First-principles data

At the scalar-relativistic ωB97M-V level, an isolated pair of neutral Se and Bi atoms (lowest electronic state found, spin-unrestricted) (remark: unlike r2SCAN's) shows a net number of unpaired spins (0.7 Å apart) of 1.

According to ωB97M-V//ωB97X-D3(BJ), the gas-phase dissociative electron attachment e⁻ + COF2 → FCO⁻ (much stretched) + F (remark: not checked against measurements) has a thermochemical threshold energy at 0 K of 2.86 eV.

At the r2SCAN-D4//PBE0-D3(BJ) level, the gas-phase reaction [GaCl2(SH)]2 → 2 GaCl2(SH) (remark: not checked against measurements) shows a dissociation enthalpy at 298 K of 125.4 kJ/mol.

According to PBEsol on HSE06 geometries, interstitial O in rutile SnO2 (P42/mnm) (charge +1, spin 1/2, about C1 symmetry) has a net spin on all the O atoms of 1.00 electrons and a net spin on all the Sn atoms of 0.00 electrons.

At the r2SCAN+rVV10 on rescaled rev-vdW-DF2 geometries level, Si in place of one Ti atom 4.5 Å below the Ti(0001) surface (remark: the same calculation in rev-vdW-DF2 missed its lab check on pure metals; magnetic, but relaxed without spin) shows a substitution energy (Si taken from solid Si, Ti returned to solid Ti) of -1.79 eV.

According to RPBE on rescaled r2SCAN geometries, a freestanding 1.77-nm-thick (100)-oriented thin film of cobalt disilicide (Fm-3m) (13 atomic layers, both faces Si-terminated) (remark: not checked against measurements) has an excess energy over the bulk crystal (0 K, surplus atoms referred to diamond Si) of 0.146 eV/atom and an excess energy per nominal surface area (0 K, surplus atoms referred to diamond Si) of 1.62 J/m².

According to DFT (PBEsol), an anatase cell of 8 TiO2 units with 1 of its titanium atoms replaced by tin ((001) film at +2% biaxial strain, space group P2, the ideal anatase cell's axes a ≤ b) (remark: not checked against measurements; functionals disagree on whether it's polar; the cell is polar, so this may be a frozen ferroelectric's response; includes local shifts around the defects) has an ionic polarization from formal charges of 1.4 μC/cm².

At the RPBE + transition-state theory with a kT/h prefactor level, a Ga dangling bond with two As and one O back-bond near the Al2O3/Ga-terminated GaAs(001) interface (0.8 Å into the GaAs from interface 1, the upper cation-terminated (001) face of GaAs against Al2O3, total charge 0, reaction: Ga• + H2O → Ga-OH + H) (remark: one path at one site in one model; the released atom ends up bonded, not free; an end point may not be fully relaxed; the products have a lower arrangement; not checked against measurements) shows a log10 of the zero-point-corrected reverse rate per second (at 125 °C) of 8.8 and a log10 of the zero-point-corrected reverse rate per second (at 400 °C) of 10.7.